We ran GGA-PBEsol on Ga2AlB5N8 in R3m and found that its Hill shear modulus is 171.2 GPa, its Hill Young's modulus EH is 425.0 GPa, its elastic constant C11 is 493.7 GPa and its elastic constant C12 is 159.2 GPa.
When the (10-10) face of rhombohedral InBiSe2 in R-3m (8.5 Å slab) is calculated with GGA-PBEsol, the work function Φ is 4.0 eV.
When CaRu2P2 in I4/mmm is calculated with optB88-vdW, the electronic DOS in a window of about ±0.4 eV centered on the Fermi energy is 0.298 states/eV per atom.
We ran Stillinger-Weber (force field) on rhombohedral Cd2Zn3S2Se3 in R3m and found that its elastic constant C44 is 31.42 GPa, its Poisson's ratio (Hill) is 0.282, its vL (polycrystal) is 4.706 km/s, its S-wave velocity of the polycrystalline material is 2.593 km/s and its θD from elastic constants is 300.3 K.
When the (110) face of tetragonal Mg2STe in I-42d (4.3 Å slab) is calculated with HSE06 hybrid DFT, the surface energy per unit area is 0.4 J m⁻².
We ran r²SCAN+rVV10 on trigonal CrTe3Se8 in P-3m1 (remark: doubtful: it includes the strain energy of another functional's geometry) and found that its ΔEf is -0.1 eV per atom.
We ran r2SCAN meta-GGA on a neutral titanium vacancy defect in tetragonal TiNb2Ge2 in P4/mbm (30-atom simulation cell) and found that its electronic DOS in a window of about ±0.4 eV centered on the Fermi energy is 0.432 states/eV per atom.
When a substitutional strontium impurity at the potassium site (9-fold site) in trigonal KInBr3 in P-3 (1 out of 8) is calculated with TASK, the net spin magnetization integrated over the cell is 1 μ_B and the maximum site-projected spin moment is 0.251 μ_B.
When a neutral Hf-on-Pd antisite in HfFe4Pd in F-43m (24-atom cell, from the pure elements) is calculated with r2SCAN meta-GGA, the ΔEf is -0.5 eV.
We ran GGA-PBEsol on orthorhombic Cd7ZnS8 in Imm2 and found that its calculated energy of the lowest unoccupied state relative to the highest occupied state is 0.172 eV.
We ran PET-OMat-S (machine-learned potential) on the (010) surface of Sr2CaGa2Ge2 in Immm (4.6 Å film) and found that its surface energy per unit area is 0.6 J m⁻².
When the (010) face of orthorhombic Pt3Ni2Al in Cmmm (5.8 Å slab) is calculated with GGA-PBEsol, the electronic DOS in a window of about ±0.2 eV centered on the Fermi energy is 1.247 states/eV per atom, the spin polarisation in the vicinity of the Fermi level is -46.44 % and the maximum site-projected spin moment is 0.690 μ_B.
When a neutral Pt vacancy (site 3 of 5) in Pt12AgZn3 in P4/mmm (32-atom cell) is calculated with GGA-PBEsol, the electronic DOS in a window of about ±0.4 eV centered on the Fermi energy is 0.774 states/eV per atom.
We ran r2SCAN meta-GGA on Si substituting for Ga (next to 4 Sb) in Ga3AlAsSb3 in Pmm2 (1 in 12) and found that its lattice parameter a is 4.263 angstrom, its lattice parameter b is 8.560 angstrom, its c is 6.023 angstrom, its average distance from the impurity site to the 4 nearest atoms is 2.614 angstrom and its change in average atomic volume is 0.573 %.
Experimentally, bulk CdSe (hexagonal, P63mc) has a band gap of 1.7 eV. When the (10-10) face of wurtzite CdSe in P63mc (11.2 Å slab) is calculated with r²SCAN+D4, the calculated minimum direct energy gap is 1.556 eV.
When a substitutional lead impurity at the silver site in rhombohedral AgNiTe2 in R-3m (1 out of 7) is calculated with PET-OMat-S (machine-learned potential), the substitutional energy is -0.2 eV.